{"formula": "reaction TaBr5(g) + 7/3 [AlCl3]2(g) + 7 H2(g) → Al3Ta(s) + 5/3 AlBr3(g) + 14 HCl(g)", "xc": "optB88-vdW//rev-vdW-DF2", "remark": "this method missed its lab check, putting depositions too far uphill", "E_elec(products) − E_elec(reactants) [eV]": 15.91, "free energy of reaction, ΔGr, at 200 °C and a partial pressure of 1 bar for each gas [eV]": 12.02, "free energy of reaction, ΔGr, at 300 °C and a partial pressure of 1 bar for each gas [eV]": 11.22, "free energy of reaction, ΔGr, at 400 °C and a partial pressure of 1 bar for each gas [eV]": 10.45}
{"formula": "Mo(s) formation from MoBr4(g) and 2 HCOOH(g) with 2 CO2(g) and 4 HBr(g) as by-products", "xc": "optB88-vdW//rev-vdW-DF2", "remark": "this method missed its lab check, putting depositions too far uphill", "E_elec(products) − E_elec(reactants) [eV]": 1.10, "free energy of reaction, ΔGr, at 200 °C and a partial pressure of 1 bar for each gas [eV]": -0.98, "free energy of reaction, ΔGr, at 300 °C and a partial pressure of 1 bar for each gas [eV]": -1.32, "free energy of reaction, ΔGr, at 400 °C and a partial pressure of 1 bar for each gas [eV]": -1.67}
{"formula": "reaction Ir(C2H4)2Cp(g) + 49/2 O3(g) → Ir(s) + 9 CO2(g) + 49/2 O2(g) + 13/2 H2O(g)", "xc": "r2SCAN+rVV10//rev-vdW-DF2", "remark": "this method missed its lab check, putting depositions too far uphill", "E_elec(products) − E_elec(reactants) [eV]": -96.09, "free energy of reaction, ΔGr, at 200 °C and a partial pressure of 1 bar for each gas [eV]": -105.59, "free energy of reaction, ΔGr, at 300 °C and a partial pressure of 1 bar for each gas [eV]": -107.66, "free energy of reaction, ΔGr, at 400 °C and a partial pressure of 1 bar for each gas [eV]": -109.69}
{"formula": "the reaction Mo((CH3)3CN)2(N(CH3)2)2(g) + 4 Si2Cl6(g) → MoSi2(s) + 6 SiCl4(g) + 2 CH3C(CH2)CH3(g) + 4 HCN(g) + 5 H2(g)", "xc": "r2SCAN+rVV10//rev-vdW-DF2", "remark": "this method missed its lab check, putting depositions too far uphill", "E_elec(products) − E_elec(reactants) [eV]": 7.64, "free energy of reaction, ΔGr, at 200 °C and a partial pressure of 1 bar for each gas [eV]": -1.70, "free energy of reaction, ΔGr, at 300 °C and a partial pressure of 1 bar for each gas [eV]": -3.31, "free energy of reaction, ΔGr, at 400 °C and a partial pressure of 1 bar for each gas [eV]": -4.92}
{"formula": "reaction 4 Ti(CH3)Cl3(g) + 5/2 [AlH(CH3)2]2(g) → TiAl2(s) + 3 TiCl4(g) + 3 Al(CH3)3(g) + 5 CH4(g)", "xc": "optB88-vdW//rev-vdW-DF2", "remark": "this method missed its lab check, putting depositions too far uphill", "E_elec(products) − E_elec(reactants) [eV]": -2.48, "free energy of reaction, ΔGr, at 200 °C and a partial pressure of 1 bar for each gas [eV]": -4.49, "free energy of reaction, ΔGr, at 300 °C and a partial pressure of 1 bar for each gas [eV]": -4.96, "free energy of reaction, ΔGr, at 400 °C and a partial pressure of 1 bar for each gas [eV]": -5.41}
{"formula": "reaction Ti(CH3)2Cp2(g) + 7/2 [AlCl3]2(g) + 17/2 H2(g) → Al3Ti(s) + 2 AlCp(g) + 2 Al(CH3)Cl2(g) + 17 HCl(g)", "xc": "r2SCAN+rVV10//rev-vdW-DF2", "remark": "this method missed its lab check, putting depositions too far uphill", "E_elec(products) − E_elec(reactants) [eV]": 24.77, "free energy of reaction, ΔGr, at 200 °C and a partial pressure of 1 bar for each gas [eV]": 18.43, "free energy of reaction, ΔGr, at 300 °C and a partial pressure of 1 bar for each gas [eV]": 17.16, "free energy of reaction, ΔGr, at 400 °C and a partial pressure of 1 bar for each gas [eV]": 15.91}
{"formula": "reaction NbH3Cp2(g) + 2 SiH3CH3(g) → NbSi2(s) + 2 CpH(g) + 5/2 H2(g) + 2 CH4(g)", "xc": "optB88-vdW//rev-vdW-DF2", "remark": "this method missed its lab check, putting depositions too far uphill", "E_elec(products) − E_elec(reactants) [eV]": -0.92, "free energy of reaction, ΔGr, at 200 °C and a partial pressure of 1 bar for each gas [eV]": -2.85, "free energy of reaction, ΔGr, at 300 °C and a partial pressure of 1 bar for each gas [eV]": -3.27, "free energy of reaction, ΔGr, at 400 °C and a partial pressure of 1 bar for each gas [eV]": -3.68}
{"formula": "reaction Co(acac)3(g) + 2 SiH2I2(g) → CoSi2(s) + 2 CH3CCH(g) + 3 CH2CO(g) + 3 CO(g) + 7/2 H2(g) + 4 HI(g)", "case": "acac: acetylacetonate", "xc": "r2SCAN+rVV10//rev-vdW-DF2", "remark": "this method missed its lab check, putting depositions too far uphill", "E_elec(products) − E_elec(reactants) [eV]": 16.20, "free energy of reaction, ΔGr, at 200 °C and a partial pressure of 1 bar for each gas [eV]": 5.57, "free energy of reaction, ΔGr, at 300 °C and a partial pressure of 1 bar for each gas [eV]": 3.70, "free energy of reaction, ΔGr, at 400 °C and a partial pressure of 1 bar for each gas [eV]": 1.83}
{"formula": "reaction RhF6(g) + 7 AlI3(g) → RhAl(s) + 6 AlFI2(g) + 9/2 I2(g)", "xc": "r2SCAN+rVV10//rev-vdW-DF2", "remark": "this method missed its lab check, putting depositions too far uphill", "E_elec(products) − E_elec(reactants) [eV]": -8.21, "free energy of reaction, ΔGr, at 200 °C and a partial pressure of 1 bar for each gas [eV]": -10.01, "free energy of reaction, ΔGr, at 300 °C and a partial pressure of 1 bar for each gas [eV]": -10.37, "free energy of reaction, ΔGr, at 400 °C and a partial pressure of 1 bar for each gas [eV]": -10.73}
{"formula": "reaction [RuCl2(CO)3]2(g) + 5/2 Si2H6(g) → Ru2Si3(s) + 2 SiCl2(g) + 6 CO(g) + 15/2 H2(g)", "xc": "optB88-vdW//rev-vdW-DF2", "remark": "this method missed its lab check, putting depositions too far uphill", "E_elec(products) − E_elec(reactants) [eV]": 2.59, "free energy of reaction, ΔGr, at 200 °C and a partial pressure of 1 bar for each gas [eV]": -5.56, "free energy of reaction, ΔGr, at 300 °C and a partial pressure of 1 bar for each gas [eV]": -7.09, "free energy of reaction, ΔGr, at 400 °C and a partial pressure of 1 bar for each gas [eV]": -8.61}
{"formula": "the reaction Ru(C6H6)(tmm)(g) + H2(g) → Ru(s) + C6H6(g) + 2 C2H4(g)", "case": "tmm: trimethylenemethane", "xc": "rev-vdW-DF2", "remark": "this method missed its lab check, putting depositions too far uphill", "E_elec(products) − E_elec(reactants) [eV]": -1.18, "free energy of reaction, ΔGr, at 200 °C and a partial pressure of 1 bar for each gas [eV]": -2.03, "free energy of reaction, ΔGr, at 300 °C and a partial pressure of 1 bar for each gas [eV]": -2.23, "free energy of reaction, ΔGr, at 400 °C and a partial pressure of 1 bar for each gas [eV]": -2.42}
{"formula": "reaction Ti(CH3)Cl3(g) + Al(CH3)3(g) → TiAl(s) + 1/2 C2H6(g) + 3 CH3Cl(g)", "xc": "r2SCAN+rVV10//rev-vdW-DF2", "remark": "this method missed its lab check, putting depositions too far uphill", "E_elec(products) − E_elec(reactants) [eV]": 3.29, "free energy of reaction, ΔGr, at 200 °C and a partial pressure of 1 bar for each gas [eV]": 2.91, "free energy of reaction, ΔGr, at 300 °C and a partial pressure of 1 bar for each gas [eV]": 2.81, "free energy of reaction, ΔGr, at 400 °C and a partial pressure of 1 bar for each gas [eV]": 2.72}
{"formula": "reaction 7/12 NbSi2(s) + SiH3N(CH3)2(g) → 1/4 Si3N4(s) + 7/12 NbC(s) + 17/12 SiC(s) + 9/2 H2(g)", "xc": "RPBE//rev-vdW-DF2", "remark": "not checked against measurements", "E_elec(products) − E_elec(reactants) [eV]": -0.48, "free energy of reaction, ΔGr, at 200 °C and a partial pressure of 1 bar for each gas [eV]": -2.78, "free energy of reaction, ΔGr, at 300 °C and a partial pressure of 1 bar for each gas [eV]": -3.11, "free energy of reaction, ΔGr, at 400 °C and a partial pressure of 1 bar for each gas [eV]": -3.45}
{"formula": "reaction 3 Ir(Me-amd)(CO)2(g) + 5/2 Si2H6(g) → Ir3Si5(s) + 3 CH3CHNCH3(g) + 3 HCN(g) + 6 CO(g) + 9 H2(g)", "case": "Me-amd: N,N'-dimethylacetamidinate", "xc": "rev-vdW-DF2", "remark": "this method missed its lab check, putting depositions too far uphill", "E_elec(products) − E_elec(reactants) [eV]": 3.16, "free energy of reaction, ΔGr, at 200 °C and a partial pressure of 1 bar for each gas [eV]": -7.39, "free energy of reaction, ΔGr, at 300 °C and a partial pressure of 1 bar for each gas [eV]": -9.29, "free energy of reaction, ΔGr, at 400 °C and a partial pressure of 1 bar for each gas [eV]": -11.21}
{"formula": "reaction 4 RhAl(s) + Rh(acac)3(g) → 2 Al2O3(s) + 5 Rh(s) + 39/4 C(s) + 21/4 CH4(g)", "case": "acac: acetylacetonate", "xc": "rev-vdW-DF2", "remark": "this method missed its lab check, putting depositions too far uphill", "E_elec(products) − E_elec(reactants) [eV]": -16.10, "free energy of reaction, ΔGr, at 200 °C and a partial pressure of 1 bar for each gas [eV]": -18.18, "free energy of reaction, ΔGr, at 300 °C and a partial pressure of 1 bar for each gas [eV]": -18.53, "free energy of reaction, ΔGr, at 400 °C and a partial pressure of 1 bar for each gas [eV]": -18.85}
{"formula": "the reaction WF6(g) + 5 SiH3N(CH3)2(g) → WSi2(s) + 5 HN(CH3)2(g) + 3 SiF2(g) + 5 H2(g)", "xc": "RPBE//rev-vdW-DF2", "remark": "this method missed its lab check, putting depositions too far uphill", "E_elec(products) − E_elec(reactants) [eV]": -0.80, "free energy of reaction, ΔGr, at 200 °C and a partial pressure of 1 bar for each gas [eV]": -5.12, "free energy of reaction, ΔGr, at 300 °C and a partial pressure of 1 bar for each gas [eV]": -6.02, "free energy of reaction, ΔGr, at 400 °C and a partial pressure of 1 bar for each gas [eV]": -6.90}